First-principles data

LDA on r²SCAN+rVV10 geometries gives a vacuum-separated HfO2 (101) slab containing 6 cation planes and constructed from the tetragonal structure (space group P42/nmc) (indexed on a 3.6 × 3.6 × 5.2 Å cell, with 2 H2O taken up on each face, doped with 1 Al for Hf and 1 interstitial H per 45 Å² cell, dopants in the second cation layer at the face with the lower vacuum level before doping) (remark: the same calculation in r2SCAN+rVV10 missed its lab check; the doped film is only metastable; the doped film is only metastable with the dopants in the middle) an Al segregation energy ΔE_seg (mid-film reference, negative when energetically preferred) of -0.229 eV per Al.
optB88-vdW//rev-vdW-DF2 gives the reaction Al(CH3CH(CH2)CH3)2(Me-amd)* → Al(CH3CH(CH2)CH3)(Me-amd)* + CH3CH(CH2)CH3* on Al/Ru-terminated RuAl(110) (Me-amd: N,N'-dimethylacetamidinate) (remark: the same calculation in rev-vdW-DF2 missed its lab check) a transition-state energy relative to the adsorbed reactant of 0.49 eV and an ETS − E(gas-phase reactant) of -2.10 eV.
r²SCAN with HSE06 band edges gives silicon-site copper in zircon-type HfSiO4 (at the chemical-potential limit giving the lowest formation energy, Δμ(Cu) = -0.47 eV, Δμ(Si) = -7.1 eV (elemental references)) (remark: an unsure finite-size correction; not checked against measurements) a defect formation energy ΔHD,q (q = -3, EF = EV) of 14.03 eV.
r²SCAN predicts that O bound to the N vacancy in Nb4N3 (I4/mmm, #139) (lowest-energy N site) (remark: not checked against measurements; the lowest interstitial has a host atom off its site, which may take a high barrier to reach; in the undisturbed crystal it would dissolve less, bind to vacancies more strongly and perhaps move faster) has a log₁₀ cv for 50% O trapping at 100 °C (cv in vacancies per host atom) of -15.1, a log₁₀ cv for 50% O trapping at 400 °C (cv in vacancies per host atom) of -8.3 and a log₁₀ cv for 50% O trapping at 800 °C (cv in vacancies per host atom) of -5.2.
PBEsol on r²SCAN+rVV10 geometries predicts that a freestanding ZrO2 membrane with (-111) faces and 6 cation layers, derived from the monoclinic P21/c polymorph (Ba-doped in the first subsurface cation layer, 1 Ba on Zr sites and 1 oxygen vacancy per 44 Å², unpassivated) (remark: the same calculation in r2SCAN+rVV10 missed its lab check) has an energy change on moving Ba out of the middle of the film, negative if favorable of -0.308 eV per Ba.
transition-state theory on ωB97M-V//r²SCAN+rVV10 gives the ligand transfer F* + SiCl4 → Cl* + SiFCl3, which hands Cl to a top Ga atom (originally bonded to 3 N and 3 F) on GaN(0001), with three F for every four top Ga atoms (1.40 nm² cell) (remark: r2SCAN+rVV10 missed its lab check on barriers; a higher saddle may lie on the way; a lower path may exist; other bonds change too; the polar slab has an unscreened field) a log10 k_ads→TS (s⁻¹) at 150 °C, adsorbed state as reactant of 9.8, a log10 k_ads→TS (s⁻¹) at 250 °C, adsorbed state as reactant of 10.2 and a log10 k_ads→TS (s⁻¹) at 350 °C, adsorbed state as reactant of 10.4.
HSE06 + one-dimensional multiphonon theory gives Au on Si's site next to Bi on Si's site in diamond cubic Si (Fd-3m) (net spin 0 μB at charge 0 and 1 μB at charge -1) (remark: the spin is unsure; other routes probably dominate; such values missed their lab check badly, and real capture can be far faster) a σn (direct multiphonon, 300 K, q = 0) of 1.6e-18 cm², a σn (direct multiphonon, 150 K, q = 0) of 1.9e-20 cm², a σn (direct multiphonon, 450 K, q = 0) of 1.4e-17 cm², an electron capture coefficient Cn at 300 K by direct multiphonon capture, initial charge state 0 of 3.3e-11 cm³/s and an apparent activation energy for thermally activated electron capture, from σn(T) near 300 K, capture at charge 0 of 0.15 eV.
PBEsol on r²SCAN geometries predicts that one impact of a neutral 25 eV Ar atom on Ge(100)-(2×1):Cl with one Cl per dimer Ge atom (normal-incidence trajectory, lateral offset 0.71 Å from Ge (2.6 Å below top) and 1.29 Å from Ge (4.0 Å below top), T = 0 K) (remark: not checked against measurements; one trajectory, not a mean) has a net energy change of the relaxed slab plus any departed species at rest, relative to the pristine slab and the free projectile of 1.88 eV.
optB86b-vdW on r²SCAN geometries gives molybdenum-site yttrium in MoP (P-6m2, #187) (remark: not checked against measurements) a heat of solution of yttrium (references: bulk Y and bulk Mo) of 0.35 eV.
r²SCAN predicts that a defect pair of interstitial hydrogen and aluminum-site hafnium in θ-Al2O3 (charge -2, Cs symmetry, local vibrational mode: the highest of 3) has a proportion of the vibrational mode's kinetic energy localised on the hydrogen of the defect of 0.97.
rev-vdW-DF2 gives solid Zr(C11H23N2)(C5Me5)Cl2 (C11H23N2 has SMILES CCN=C([N-]C(C)(C)C)C(C)(C)C) (molecular crystal, P21/c, Z = 8 (primitive cell), ordered model of the disordered structure) (remark: this method missed its lab check on differences between like compounds; this functional's sublimation energies depend on the pseudopotentials) a magnitude of the static lattice energy (vibrations neglected) of 148.4 kJ/mol, a heat of sublimation at 298 K (approximated as static energy − 2RT) of 143.4 kJ/mol, an E_coh (relative to isolated molecules at the in-crystal geometry) of 154.6 kJ/mol and an energy of the gas-phase optimised molecule relative to the isolated molecule in its crystal conformation of -6.3 kJ/mol.
r²SCAN gives lanthanum-site bismuth in A-type La2O3 (spin magnetic moments of 1 and 0 μB in charge states +1 and 0, respectively) (remark: one charge is never the lowest (negative U); such values missed their lab check) an effective phonon energy ħΩ in charge state +1, along the +1/0 configuration coordinate of 30 meV, a Franck–Condon relaxation energy in charge state 0 after a vertical transition from charge state +1 of 0.73 eV, a Huang–Rhys factor in charge state 0, starting from the geometry of charge state +1 of 17, an effective phonon energy ħΩ in charge state 0, along the +1/0 configuration coordinate of 34 meV and a PL band width W(0 K) for electron capture by the +1 state of 0.45 eV.
binary-encounter-Bethe (BEB) theory on G0W0 levels//ωB97X-D3(BJ) predicts that gaseous SiCl2I2 (name: dichlorodiiodosilane) (remark: not checked against measurements) has an electron-impact total ionization cross section (TICS) at 10 eV of 0.00246 Å², an electron-impact total ionization cross section (TICS) at 12 eV of 1.22 Å², an electron-impact total ionization cross section (TICS) at 15 eV of 4.44 Å², an electron-impact total ionization cross section (TICS) at 20 eV of 9.65 Å², an electron-impact total ionization cross section (TICS) at 30 eV of 15.9 Å² and an electron-impact total ionization cross section (TICS) at 50 eV of 19.9 Å².
transition-state theory on PBEsol with r²SCAN+rVV10's prefactor gives an isolated Co adatom on Mo(211) (remark: the same calculation in r2SCAN+rVV10 missed its lab check on barriers; functionals disagree on its spin) a single-path hopping rate in the second most favourable direction at 25 °C of 3.2e-16 s⁻¹, a single-path hopping rate in the second most favourable direction at 100 °C of 1.4e-10 s⁻¹, a single-path hopping rate in the second most favourable direction at 250 °C of 0.00036 s⁻¹ and a single-path hopping rate in the second most favourable direction at 400 °C of 1.3 s⁻¹.
ωB97X-D3(BJ) predicts that gaseous Nb(CF3)Cl4⁻ (doublet, anion of: tetrachloro(trifluoromethyl)niobium) has a niobium–carbon distance of 2.288 Å, a length of the shortest bond between central Nb and ligand Cl of 2.306 Å, a longest Nb(center)–Cl(ligand) distance of 2.420 Å, a smallest carbon–niobium–chlorine angle of 82 °, a widest C–Nb–Cl angle of 173 ° and a θ_min(Cl–Nb–Cl) of 91 °.
r²SCAN gives In on Hf's site next to In on Hf's site in monoclinic HfO2 (P21/c) (charge 0) (remark: such values missed their lab check, which had only other elements) an initial-state ΔBE(Hf 4f) vs. defect-free crystal (single atom at r = 3.4 Å from defect center) of 0.19 eV, an initial-state ΔBE(Hf 4f) vs. defect-free crystal (single atom at r = 4.2 Å from defect center) of 0.20 eV and an initial-state Hf 4f core-level binding-energy shift relative to the perfect crystal, averaged over 2 atoms 4.5 Å from the defect center of -0.03 eV.